Within DFT-r2SCAN, a Zn atom (neighbours O at 1.94, 1.95 and 2.06 Å; nearest metal Zn at 2.71 Å; 1.71 Å from the defect) at an O vacancy (charge +1; the missing O was bonded to 1 In and 2 Zn; nearest metals Zn at 1.6 Å, Zn at 1.7 Å, Zn at 2.7 Å, In at 3.0 Å and In at 3.1 Å) in amorphous In-Ga-Zn-O (In:Ga:Zn = 1:1:4) (remark: not checked against measurements; a learned potential made the glass; it may ionize in a larger cell; the isotropic part lacks core polarization; this form is never the stable one in HSE06) is found to have an A<sub>iso</sub>(⁶⁷Zn) of 228 MHz, a principal ⁶⁷Zn HFCC (smallest in magnitude) of 216 MHz, a ⁶⁷Zn hyperfine coupling A<sub>yy</sub> (intermediate-magnitude principal value) of 222 MHz and a zinc-67 principal hyperfine parameter A of largest magnitude of 245 MHz.
A Zn atom (neighbours O at 1.89, 1.99, 2.01 and 2.02 Å; nearest metal Zn at 2.86 Å; 6.54 Å from the defect) at an O vacancy holding one H (charge 0; as H on metal; the missing O was bonded to 2 In and 1 Ga; nearest metals Ga at 2.1 Å, Ga at 2.3 Å, In at 2.5 Å, In at 2.7 Å and In at 3.4 Å) in amorphous form of InGaZnO<sub>4</sub> was studied in LAK on r2SCAN geometries (remark: not checked against measurements; a learned potential made the glass; it may ionize in a larger cell; the isotropic part lacks core polarization; this form is never the stable one in HSE06), where its A<sub>iso</sub>(⁶⁷Zn) equals 30.3 MHz, its principal ⁶⁷Zn HFCC (smallest in magnitude) equals 29.4 MHz, its ⁶⁷Zn hyperfine coupling A<sub>yy</sub> (intermediate-magnitude principal value) equals 29.6 MHz and its zinc-67 principal hyperfine parameter A of largest magnitude equals 31.9 MHz.
Within LAK on r2SCAN geometries, a Zn atom (neighbours O at 1.88, 1.88, 2.00 and 2.30 Å; H at 1.72 Å; nearest metal In at 3.16 Å; 1.72 Å from the defect) at interstitial H (charge 0; as H on metal; nearest metals Zn at 1.7 Å, In at 1.8 Å, Zn at 2.7 Å, Ga at 3.3 Å and In at 3.4 Å) in amorphous In-Ga-Zn-O (In:Ga:Zn = 1:1:2) (remark: a learned potential made the glass; the structure isn't a minimum in HSE06; the isotropic part lacks core polarization; this form is never the stable one in HSE06) is found to have an A<sub>iso</sub>(⁶⁷Zn) of -32.8 MHz, a principal ⁶⁷Zn HFCC (smallest in magnitude) of -14.2 MHz, a ⁶⁷Zn hyperfine coupling A<sub>yy</sub> (intermediate-magnitude principal value) of -36.7 MHz and a zinc-67 principal hyperfine parameter A of largest magnitude of -47.4 MHz.
A Zn atom (neighbours O at 1.95, 1.95 and 2.14 Å; nearest metal In at 2.77 Å; 1.69 Å from the defect) with the most spin in its sphere at an O vacancy (charge +1; the missing O was bonded to 1 In, 1 Ga and 1 Zn; nearest metals Zn at 1.7 Å, Ga at 2.0 Å, In at 2.2 Å, Ga at 2.8 Å and Zn at 3.5 Å) in amorphous In-Ga-Zn-O (In:Ga:Zn = 2:1:1) was studied in LAK on r2SCAN geometries (remark: not checked against measurements; a learned potential made the glass; it may ionize in a larger cell; the isotropic part lacks core polarization; this form is never the stable one in HSE06), where its A<sub>iso</sub>(⁶⁷Zn) equals 487 MHz, its principal ⁶⁷Zn HFCC (smallest in magnitude) equals 474 MHz, its ⁶⁷Zn hyperfine coupling A<sub>yy</sub> (intermediate-magnitude principal value) equals 475 MHz and its zinc-67 principal hyperfine parameter A of largest magnitude equals 511 MHz.
Within DFT-r2SCAN, a Zn atom (neighbours O at 1.88, 1.90 and 1.92 Å; nearest metal Zn at 3.00 Å; 2.13 Å from the defect) at an O vacancy (charge +1; the missing O was bonded to 1 In, 1 Ga and 1 Zn; nearest metals Ga at 1.8 Å, Zn at 2.1 Å, In at 2.4 Å, Zn at 3.3 Å and Zn at 3.8 Å) in amorphous In-Ga-Zn-O (In:Ga:Zn = 5:1:6) (remark: not checked against measurements; a learned potential made the glass; it may ionize in a larger cell; the isotropic part lacks core polarization; this form is never the stable one in HSE06) is found to have an A<sub>iso</sub>(⁶⁷Zn) of 16.9 MHz, a principal ⁶⁷Zn HFCC (smallest in magnitude) of 13.4 MHz, a ⁶⁷Zn hyperfine coupling A<sub>yy</sub> (intermediate-magnitude principal value) of 14.3 MHz and a zinc-67 principal hyperfine parameter A of largest magnitude of 23.1 MHz.
Within LAK on r2SCAN geometries, a Zn atom (neighbours O at 1.91, 1.97 and 2.00 Å; H at 1.64 Å; nearest metal Zn at 2.72 Å; 1.64 Å from the defect) at an O vacancy holding one H (charge 0; as H on metal; the missing O was bonded to 1 In and 3 Zn; nearest metals Zn at 2.0 Å, Zn at 2.2 Å, Zn at 2.3 Å, In at 2.4 Å and Zn at 2.7 Å) in amorphous In-Zn oxide (In:Zn = 1:2) (remark: not checked against measurements; a learned potential made the glass; it may ionize in a larger cell; the isotropic part lacks core polarization; this form is never the stable one in HSE06) is found to have an A<sub>iso</sub>(⁶⁷Zn) of 12.2 MHz, a principal ⁶⁷Zn HFCC (smallest in magnitude) of 11.0 MHz, a ⁶⁷Zn hyperfine coupling A<sub>yy</sub> (intermediate-magnitude principal value) of 11.3 MHz and a zinc-67 principal hyperfine parameter A of largest magnitude of 14.4 MHz.
Within HSE06 on r2SCAN geometries, a Zn atom (neighbours O at 1.94, 1.95, 1.97 and 1.99 Å; nearest metal Ga at 2.83 Å; 2.58 Å from the defect) at interstitial H (charge 0; as H on metal; nearest metals Zn at 1.8 Å, Zn at 1.8 Å, Zn at 2.0 Å, Zn at 2.6 Å and Ga at 2.8 Å) in amorphous Ga-Zn oxide (Ga:Zn = 1:2) (remark: a learned potential made the glass; the structure isn't a minimum in HSE06; the isotropic part lacks core polarization; this form is never the stable one in HSE06) is found to have an A<sub>iso</sub>(⁶⁷Zn) of -7.9 MHz, a principal ⁶⁷Zn HFCC (smallest in magnitude) of -7.7 MHz, a ⁶⁷Zn hyperfine coupling A<sub>yy</sub> (intermediate-magnitude principal value) of -8.0 MHz and a zinc-67 principal hyperfine parameter A of largest magnitude of -8.1 MHz.
A Zn atom (neighbours O at 1.97, 1.98, 2.01 and 2.02 Å; nearest metal Zn at 3.03 Å; 2.3 Å from the defect) at an O vacancy holding two H (charge +1; as two H on metals; the missing O was bonded to 2 Ga and 1 Zn; nearest metals Ga at 1.7 Å, Zn at 1.8 Å, Ga at 2.9 Å, Zn at 3.5 Å and Zn at 3.5 Å) in amorphous Ga-Zn oxide (Ga:Zn = 1:5) was studied in DFT-r2SCAN (remark: a learned potential made the glass; the isotropic part lacks core polarization; this form is never the stable one in HSE06), where its A<sub>iso</sub>(⁶⁷Zn) equals -15.4 MHz, its principal ⁶⁷Zn HFCC (smallest in magnitude) equals -13.1 MHz, its ⁶⁷Zn hyperfine coupling A<sub>yy</sub> (intermediate-magnitude principal value) equals -16.0 MHz and its zinc-67 principal hyperfine parameter A of largest magnitude equals -17.0 MHz.
Within DFT-r2SCAN, a Zn atom (neighbours O at 1.92, 2.00, 2.05 and 2.05 Å; H at 1.90 Å; nearest metal Ga at 3.00 Å; 1.9 Å from the defect) at interstitial H (charge 0; as H on metal; nearest metals Zn at 1.9 Å, In at 2.1 Å, In at 2.4 Å, Zn at 2.8 Å and In at 3.3 Å) in amorphous In-Ga-Zn-O (In:Ga:Zn = 3:1:2) (remark: a learned potential made the glass; the structure isn't a minimum in HSE06; the isotropic part lacks core polarization; this form is never the stable one in HSE06) is found to have an A<sub>iso</sub>(⁶⁷Zn) of -27.9 MHz, a principal ⁶⁷Zn HFCC (smallest in magnitude) of -17.1 MHz, a ⁶⁷Zn hyperfine coupling A<sub>yy</sub> (intermediate-magnitude principal value) of -28.6 MHz and a zinc-67 principal hyperfine parameter A of largest magnitude of -37.9 MHz.
The metal with the most spin at an O vacancy holding two H (charge +1; with a neutral H atom or a hole on O) in amorphous indium zinc oxide with an atomic In:Zn ratio of 1:3 was studied in DFT-r2SCAN (remark: a learned potential made the glass; the isotropic part lacks core polarization; such forms are almost never the stable ones; some sites aren't minima in HSE06; some sites ionize in HSE06), where its isotropic ⁶⁷Zn hyperfine coupling (mean over 4 sites where that is Zn) equals -30.0 MHz, its isotropic ⁶⁷Zn hyperfine coupling (lowest of 4 sites where that is Zn) equals -58.0 MHz, its isotropic ⁶⁷Zn hyperfine coupling (highest of 4 sites where that is Zn) equals -4.0 MHz and its scatter (1σ) of the isotropic ⁶⁷Zn hyperfine coupling (over 4 sites where that is Zn) equals 30 MHz.
Within HSE06 on r2SCAN geometries, a Zn atom (neighbours O at 1.94, 1.96, 1.96 and 2.14 Å; nearest metal Zn at 2.82 Å; 1.97 Å from the defect) at an O vacancy (charge +1; the missing O was bonded to 2 In and 2 Zn; nearest metals Zn at 2.0 Å, In at 2.3 Å, Zn at 2.5 Å, In at 2.9 Å and Zn at 3.3 Å) in amorphous indium zinc oxide with an atomic In:Zn ratio of 1:5 (remark: not checked against measurements; a learned potential made the glass; it may ionize in a larger cell; the isotropic part lacks core polarization; this form is never the stable one in HSE06) is found to have an A<sub>iso</sub>(⁶⁷Zn) of 59.9 MHz, a principal ⁶⁷Zn HFCC (smallest in magnitude) of 56.0 MHz, a ⁶⁷Zn hyperfine coupling A<sub>yy</sub> (intermediate-magnitude principal value) of 58.2 MHz and a zinc-67 principal hyperfine parameter A of largest magnitude of 65.6 MHz.
A Zn atom (neighbours O at 1.92, 1.92, 1.96 and 2.00 Å; nearest metal Zn at 2.80 Å; 2.57 Å from the defect) at an O vacancy (charge +1; the missing O was bonded to 2 In, 1 Ga and 1 Zn; nearest metals In at 1.7 Å, Ga at 1.8 Å, Zn at 2.6 Å, In at 2.6 Å and Ga at 3.7 Å) in amorphous In-Ga-Zn oxide (In:Ga:Zn = 1:3:2) was studied in HSE06 on r2SCAN geometries (remark: not checked against measurements; a learned potential made the glass; the isotropic part lacks core polarization; this form is never the stable one in HSE06), where its A<sub>iso</sub>(⁶⁷Zn) equals -8.7 MHz, its principal ⁶⁷Zn HFCC (smallest in magnitude) equals -7.6 MHz, its ⁶⁷Zn hyperfine coupling A<sub>yy</sub> (intermediate-magnitude principal value) equals -8.9 MHz and its zinc-67 principal hyperfine parameter A of largest magnitude equals -9.5 MHz.
Within DFT-r2SCAN, a Zn atom (neighbours O at 1.91, 1.93, 2.02 and 2.04 Å; nearest metal Ga at 3.05 Å; 4.2 Å from the defect) at an O vacancy holding one H (charge 0; as H on metal; the missing O was bonded to 3 Ga; nearest metals Ga at 1.5 Å, Ga at 2.0 Å, Ga at 2.7 Å, Zn at 2.8 Å and Zn at 3.4 Å) in amorphous gallium zinc oxide with an atomic Ga:Zn ratio of 2:1 (remark: not checked against measurements; a learned potential made the glass; the isotropic part lacks core polarization; this form is never the stable one in HSE06) is found to have an A<sub>iso</sub>(⁶⁷Zn) of 19.6 MHz, a principal ⁶⁷Zn HFCC (smallest in magnitude) of 18.8 MHz, a ⁶⁷Zn hyperfine coupling A<sub>yy</sub> (intermediate-magnitude principal value) of 19.0 MHz and a zinc-67 principal hyperfine parameter A of largest magnitude of 21.0 MHz.
Within DFT-r2SCAN, a Zn atom (neighbours O at 1.92, 1.96 and 1.98 Å; H at 1.70 Å; nearest metal Ga at 2.88 Å; 1.7 Å from the defect) at an O vacancy holding one H (charge 0; as H on metal; the missing O was bonded to 1 In, 1 Ga and 1 Zn; nearest metals Ga at 1.7 Å, In at 1.8 Å, Zn at 2.1 Å, Ga at 3.5 Å and Zn at 3.6 Å) in amorphous In-Ga-Zn-O (In:Ga:Zn = 1:4:1) (remark: not checked against measurements; a learned potential made the glass; it may ionize in a larger cell; the isotropic part lacks core polarization; this form is never the stable one in HSE06) is found to have an A<sub>iso</sub>(⁶⁷Zn) of 104 MHz, a principal ⁶⁷Zn HFCC (smallest in magnitude) of 97.0 MHz, a ⁶⁷Zn hyperfine coupling A<sub>yy</sub> (intermediate-magnitude principal value) of 98.0 MHz and a zinc-67 principal hyperfine parameter A of largest magnitude of 116 MHz.
A Zn atom (neighbours O at 1.96, 1.97, 1.98 and 2.06 Å; H at 1.85 Å; nearest metal Ga at 2.96 Å; 1.85 Å from the defect) at an O vacancy holding one H (charge 0; as H on metal; the missing O was bonded to 2 Ga and 1 Zn; nearest metals Ga at 1.6 Å, Ga at 1.8 Å, Zn at 2.2 Å, Ga at 2.9 Å and Ga at 3.1 Å) in amorphous Ga-Zn oxide (Ga:Zn = 5:1) was studied in HSE06 on r2SCAN geometries (remark: not checked against measurements; a learned potential made the glass; it may ionize in a larger cell; the isotropic part lacks core polarization; this form is never the stable one in HSE06), where its A<sub>iso</sub>(⁶⁷Zn) equals 29.0 MHz, its principal ⁶⁷Zn HFCC (smallest in magnitude) equals 26.5 MHz, its ⁶⁷Zn hyperfine coupling A<sub>yy</sub> (intermediate-magnitude principal value) equals 27.4 MHz and its zinc-67 principal hyperfine parameter A of largest magnitude equals 33.2 MHz.
A Zn atom (neighbours O at 1.92, 1.97 and 1.98 Å; nearest metal Zn at 2.99 Å; 1.75 Å from the defect) at an O vacancy (charge +1; the missing O was bonded to 1 Ga and 2 Zn; nearest metals Zn at 1.8 Å, Ga at 1.8 Å, Ga at 2.8 Å, Zn at 2.9 Å and Zn at 3.4 Å) in amorphous In-Ga-Zn-O (In:Ga:Zn = 1:3:6) was studied in DFT-r2SCAN (remark: not checked against measurements; a learned potential made the glass; it may ionize in a larger cell; the isotropic part lacks core polarization; this form is never the stable one in HSE06), where its A<sub>iso</sub>(⁶⁷Zn) equals 249 MHz, its principal ⁶⁷Zn HFCC (smallest in magnitude) equals 240 MHz, its ⁶⁷Zn hyperfine coupling A<sub>yy</sub> (intermediate-magnitude principal value) equals 241 MHz and its zinc-67 principal hyperfine parameter A of largest magnitude equals 265 MHz.